revPBE+D3(BJ) predicts that the (111) facet of L12 Mg3Sn (7.7 Å slab) (remark: doubtful: it includes the strain energy of another functional's geometry) has a surface energy per unit area of 0.92 J m⁻².
DFT-PBE predicts that the (100) facet of SrGa4 [I4/mmm, tetragonal] (4.4 Å slab) (remark: doubtful: it includes the strain energy of another functional's geometry) has a surface energy per unit area of 0.64 J m⁻².
DFT-PBEsol gives the (111) surface of YTh3 [Pm-3m] (8.6 Å film) a surface energy per unit area of 1.15 J m⁻².
SevenNet-0 (machine-learned potential) gives the (010) facet of Ge3STe2 [Cm, monoclinic] (4.0 Å slab) a surface energy per unit area of 0.18 J m⁻².